Computed values

1. polar orthorhombic (Pca21) Hf0.5Zr0.5O2 with Gd on 12.5% of the cation sites, Si on 6.25% of the cation sites and compensating vacancies on 3.12% of the O sites, stress-free, one quasi-random Hf13Zr13Gd4Si2O62 cell: r2SCAN+rVV10 (remark: a more distorted form of the stress-free polar phase is lower) ⟨δ_polar⟩ of the anions from fluorite sites 0.237 Å
2. polar Pca2₁ phase of HfO2 with 6.25 cat.% Ti, (001) film, in-plane biaxial strain +2%, a single quasi-random Hf30Ti2O64 configuration: r2SCAN+rVV10 ⟨δ_polar⟩ of the anions from fluorite sites 0.247 Å